First-principles data

When a 2D sheet of TaS2H [#160] (2 layers thick) is calculated with HSE12, the electron affinity (EA) is 3.8 eV.
We ran HSE on the (11-20) surface plane of Sr2CoCuP2 [#187] (3.9 Å thick) and found that its electron affinity (EA) is 2.1 eV.
When the (11-20) surface plane of GaAl4N2As3 [#160] (7.3 Å thick) is calculated with r2SCAN+rVV10+SOC (remark: doubtful: the cells may differ in a second way, such as a distortion that only some of them made, so their differences needn't come from the stated change), the electron affinity (EA) is 3.5 eV.
We ran GGA-PBEsol on the (110) surface plane of SrHN [#107] (13.2 Å thick) and found that its electron affinity (EA) is 1.3 eV.